ruthenium in P63/mmc, O atom adsorption on the (0001) surface, unreconstructed, with the A step (close-packed, with a square microfacet), on the vicinal (01-19) surface with terraces 10.5 Å wide on average, between A and B steps in turn, one O per 8.1 Å of step, with O at the step, in an hcp hollow, bonded to 1 Ru of the terrace and 2 Ru of the step's foot | DFT-PBEsol | z − z(unrelaxed step edge): -0.94 Å | lateral distance from the unrelaxed step edge (positive towards the lower terrace): 2.43 Å | d_min(O-Ru): 1.97 Å
dissociation of adsorbed CHCHCHCHCHO into adsorbed CHCHCHCCHO and H on Cu(111) | r²SCAN+rVV10//rev-vdW-DF2 (remark: the same calculation in rev-vdW-DF2 missed its lab check) | activation energy from the adsorbed reactant: 1.24 eV
α-cristobalite SiO2(101) slab with single (Q3) silanols at a coverage of 4.9 nm⁻², Si atom (bonded to 2 F, and to O of the surface) of intact adsorbed SiF2, 0.61 nm⁻² coverage | PBEsol ΔSCF on r²SCAN+rVV10 geometries (remark: its lab check passed, but had no case like this; at best metastable, as a reacted form is lower) | Si 2p3/2 core-electron binding energy (CEBE) from the adsorbate-free substrate's vacuum level on a scale anchored to one measured line: 108.38 eV | Si 2p3/2 relative binding energy (substrate line set to zero): -0.02 eV
clean Si(100)-p(2×2) with buckled dimers, band of the N-C stretch of CH3 bonded to N (mixed with the rock of CH3 bonded to C; the lower in wavenumber of 2 such; 2 modes per cell) at the reacting site after the step Hf(NEtMe)4 → Hf(NEtMe)3* + NEtMe*, slab model with a cell area of 1.2 nm² | rev-vdW-DF2 (remark: the product may have lower forms) | average bond length for the stretching mode: 1.472 Å
gas-phase dissociative electron attachment e⁻ + SnMe(vinyl) → Sn(vinyl)⁻ + CH3 | r²SCAN-D4//ωB97X-D3(BJ) (remark: not checked against measurements) | thermochemical threshold at 0 K: 0.95 eV
CH3C(O)O on the (0001) surface of cobalt | rev-vdW-DF2 | sum of net atomic Bader charges over the adsorbate: -0.62 e | work function change upon adsorption at one adsorbate per 0.85 nm²: -0.65 eV | maximum harmonic vibrational wavenumber of the adsorbate: 3071 1/cm
tetragonal (P42/nmc) ZrO2 doped with Sn on 6.25% of the cation sites, plus uncompensated vacancies on 3.12% of the O sites, σ = 0, single SQS configuration, Zr30Sn2O62 | DFT-PBEsol (remark: not checked against measurements) | direction-averaged optical permittivity: 5.76
ferroelectric LiTaO3 in R3c, interstitial Cl | DFT-r2SCAN | net atomic charge of Cl from Bader analysis, defect charge state +5: 1.64 e | net atomic charge of Cl from Bader analysis, defect charge state -1: -0.66 e
HfCl adsorbed on Si-terminated HfSi(210) (axes b < c < a) | r²SCAN+rVV10//rev-vdW-DF2 (remark: the same calculation in rev-vdW-DF2 missed its lab check) | formation energy E_f with respect to solid hafnium and gaseous HCl and H2: -1.26 eV
amorphous In-Ga-Zn-O (In:Ga:Zn = 10:1:1), O atom (bonded to 4 In; 2.72 Å from the defect) at an O vacancy (charge 0; the missing O was bonded to 4 In; nearest metals In at 1.9 Å, In at 2.1 Å, In at 2.3 Å, In at 2.3 Å and In at 3.4 Å) | HSE06 on r²SCAN geometries (remark: such values missed their lab check; a learned potential made the glass) | ¹⁷O QCC (C_Q): -2.20 MHz
aqueous [Au(C2H3N3)(OH)], linear, singlet, ligand bound by 1 ring N, protonated at ring N; ligand, in any protonation state: 1,2,4-triazole | B3LYP-D4/C-PCM with 12 explicit outer waters | dav(Au–N_ring): 2.022 Å | d_avg(Au–OH): 2.020 Å | number of solute–H···OH₂ hydrogen bonds to the outer waters: 2 | total number of HBs accepted from the outer solvating waters: 3
SiClI3 adsorbed on Co/Si-terminated CoSi(100) | r²SCAN+rVV10//rev-vdW-DF2 (remark: the same calculation in rev-vdW-DF2 missed its lab check; an adsorbate has partly split; the slab's lower magnetic state isn't used) | energy of adsorption (negative = exothermic): -3.05 eV | formation energy w.r.t. HCl(g) + SiH4(g) + HI(g) + H2(g): -5.91 eV
the gas-phase reaction GeMe(NH2)3 → Ge(NH2)3 + Me | PBE0-D3(BJ) | d(Ge-C) to the leaving ligand in the reactant: 1.938 Å | total Wiberg-Mayer bond index to the leaving ligand: 0.86 | relaxed force constant of the bond that breaks: 267 N/m | q_Bader(LG), reactant (LG = leaving group): -0.38 e | unrelaxed electronic dissociation energy: 377 kJ mol⁻¹
elementary step CHCO* → CHC* + O* on CH3C-covered Rh(111) with 6.0 preadsorbed CH3C per nm², periodic surface cell of 1.01 square nanometres | rev-vdW-DF2 (remark: this method missed its lab check on clean surfaces' barriers) | activation energy from the adsorbed reactant: 2.39 eV | Ea of the reverse step, with the products adsorbed apart as the reference: 1.45 eV | transition-state energy relative to that on the clean surface, both referenced to the gas phase: 0.55 eV
gaseous [LiH]2, name: lithium hydride dimer | ωB97X-D3(BJ) | zero-point energy EZP: 0.335 eV
interstitial H near the interface of amorphous ZrO2 on amorphous SiO2, 1.3 Å into the amorphous SiO2 from interface 1, bonded to 1 O at charge +1, bonded to 1 Si at charge -1 | TASK (remark: one site in one model; a metastable level in HSE06; the H stays a proton, with its electrons on the stack's own atoms; its depth differs with its charge; the same calculation in HSE06 missed its lab check) | (0/-1) charge transition level above the VBM of amorphous ZrO2: 1.42 eV
Ga3≡N• dangling bond near the Al2O3/GaN(0001) interface, 1.1 Å into the GaN from interface 2, the N face, (000-1), of GaN against Al2O3, total charge 0, reaction: N-H + H′2 → N-H′ + HH′ | DFT-r2SCAN (remark: one path at one site in one model; only H's modes are counted; not checked against measurements) | vibrational zero-point term in the forward activation barrier for ¹H: -0.067 eV | zero-point energy contribution to the forward reaction barrier for deuterium: -0.047 eV | zero-point energy correction to the reverse barrier for hydrogen: -0.067 eV | ΔE_ZPE,rev (D): -0.047 eV | ZPE(final state) − ZPE(initial state), H isotope: 0.000 eV | ΔZPE of reaction for D: 0.000 eV
H-terminated GaN(0001)-(2×2) with N adatoms, reaction H* + H* → H2(g) (recombinative desorption) at an adatom and the nearest rest atom (N-H and Ga-H), 1.05 nm² simulation cell | ωB97M-V//r²SCAN+rVV10 (remark: not checked against measurements) | E_rxn to fully separated products: 3.21 eV | E_rxn, adsorbed final state, no desorption: 3.01 eV | desorption energy of the volatile product: 0.20 eV
Al2O3(0001) (α phase, bare surface), top Al atom (originally bonded to 3 O) carrying 2 SCH3 (the surface has 2 H on its O atoms), in-plane supercell area: 1.37 nm2 | r²SCAN+rVV10 | Bader charge q of the aluminum atom: 2.50 e | Σq_Bader over the ligands: -1.57 e | outward movement of the Al atom: 1.01 Å | d_min(Al–surface): 1.76 Å | CN of Al to the surface (remaining bonds, excluding ligands): 3
process CH2FCH2(g) + e⁻ → C2H4(g) + F⁺(g) + 2e⁻, parent molecule: 2-fluoroethyl radical | PBE0-D3(BJ)//ωB97X-D3(BJ) (remark: not checked against measurements) | thermochemical threshold at 0 K: 19.58 eV
180° ferroelectric domain wall lying in the (11-20) plane of wurtzite BeO, inversion domain boundary of armchair type, +2% equibiaxial strain ⊥ c | LDA on r²SCAN+rVV10 geometries (remark: not checked against measurements) | areal energy density of the domain wall: 258.4 mJ/m² | areal energy barrier for rigid domain-wall motion by one step: 272.9 mJ/m²
the aqueous conversion of [Zr(H3SiO4)(OH)(H2O)6]²⁺ (dodecahedral, singlet, ligand bound by 1 O, protonated at O ×3) to [Zr(H3SiO4)(OH)(H2O)5]²⁺ (pentagonal bipyramidal, singlet, ligand bound by 1 O, protonated at O ×3), balanced by liquid water; ligand, in any protonation state: silicate | ωB97M-V/SMD//B3LYP-D4 with no outer waters (remark: not checked against measurements) | ΔG° at 25 °C: -3.5 kJ mol⁻¹
ZnO (P63mc) with Al on 2.78% of the Zn sites (1.2×10²¹ cm⁻³), periodic array of neutral dopants, at the undoped r2SCAN lattice, no spin-orbit coupling | DFT-r2SCAN (remark: not checked against measurements) | εF − εc for rigid undoped-host bands at matched electron concentration: 1.216 eV | density of states at EF with the host bands unperturbed and EF shifted to give the same electron concentration: 2e+21 per eV per cm³
Langmuir–Hinshelwood reaction between Mo(NH2)F4* and H* giving Mo(NH2)F3* and HF* on Mo/N-terminated beta-Mo2N(001) | rev-vdW-DF2 (remark: this method puts whole depositions too far uphill) | reaction energy E_rxn, non-interacting separate adsorbates: 1.16 eV
Zr_W in free-standing monolayer 2H-WS2 | DFT-HSE06 (remark: such values missed their lab check) | transition level ε(0/-) measured from the VBM: 0.82 eV | transition level ε(0/-) measured down from the CBM: 1.54 eV | ε(0/-1) − E_vac: -5.29 eV | transition level ε(-/2-) measured from the VBM: 1.87 eV | transition level ε(-/2-) measured down from the CBM: 0.50 eV | ε(-1/-2) − E_vac: -4.25 eV
[Cr(NH3)2(H2O)4]³⁺(aq) + NH3(aq) ⇌ [Cr(NH3)3(H2O)3]³⁺(aq) + H2O | r²SCAN-D4/SMD//B3LYP-D4 with 12 explicit outer waters (remark: the same calculation in ωB97M-V/SMD missed its lab check; the method's mean absolute error on like measurements is 1.9 log units) | log10 of the association constant at 25 °C: 1.5
reaction iPr-amd* → CH3CH(CH2)NC(CH3)NCH(CH3)CH3* + H* on Al/Co-terminated CoAl(110), iPr-amd: N,N'-diisopropylacetamidinate | RPBE//rev-vdW-DF2 (remark: not checked against measurements) | reaction energy E_rxn, non-interacting separate adsorbates: -0.55 eV
titanium nitride in Fm-3m, under uniaxial strain perpendicular to (100), in-plane lattice parameters fixed | DFT-r2SCAN (remark: past the first instability in r2SCAN) | minimum eigenvalue of the acoustic tensor at 9% tensile strain: 99.1 GPa | minimum eigenvalue of the acoustic tensor at 12% tensile strain: 44.2 GPa
(0001)-oriented LaF3 surface, reaction La(HCOO)2* + F* → La vacancy + LaF(HCOO)2(g) at a top La atom (originally bonded to 9 F), in-plane supercell area: 1.33 nm2 | r²SCAN+rVV10 (remark: not checked against measurements) | ΔE_des of the etch product: 6.19 eV
gaseous Ga(allyl), name: (allyl)gallium | binary-encounter-Bethe (BEB) theory on Hartree-Fock orbitals with an ωB97M-V threshold (remark: not checked against measurements) | Maxwell-averaged electron ionisation rate coefficient ⟨σv⟩ at Te = 2 eV: 8.7e-16 m³/s | Maxwell-averaged electron ionisation rate coefficient ⟨σv⟩ at Te = 3 eV: 4.8e-15 m³/s | Maxwell-averaged electron ionisation rate coefficient ⟨σv⟩ at Te = 5 eV: 2.3e-14 m³/s | Maxwell-averaged electron ionisation rate coefficient ⟨σv⟩ at Te = 10 eV: 9.3e-14 m³/s
gaseous SOI2⁺, doublet, rearranged, cation of: diiodooxosulfur | ωB97X-D3(BJ) | zero-point energy EZP: 0.163 eV
one Sb atom filling a single Si vacancy in the top atomic layer of the Si-terminated (011) facet of IrSi, lattice constants ordered b < a < c | BEEF-vdW on rescaled rev-vdW-DF2 geometries (remark: the same calculation in rev-vdW-DF2 missed its lab check on pure metals; reference state: a whole plane shifted sideways, so it may depend on the slab's size) | energy change on moving the impurity to this site from an equivalent site 4.5 Å below the surface: -1.73 eV